* Ti self-diffusion in bulk hcp Ti: r2SCAN (remark: this method missed its lab check) E^f_SIA (Ti) 2.49 eV